Computed values

At the DFT (r2SCAN) level, Co-segregated Mo(110)/TiN(001) coincidence interface (interfacial solute density of one atom per 0.84 nm², 12:10 surface cells in coincidence at 26.2°, TiN side strained by -1.9% and -4.1%) (remark: this method missed its lab check; an idealized interface, with no sites tried inside the TiN; the fracture surfaces are metastable) shows a Rice-Wang strengthening energy per solute atom (positive = strengthening, negative = embrittling), solute remaining on the TiN surface of 3.23 eV and a change in work of separation per unit area, solute on the TiN fracture surface of 0.61 J/m^2.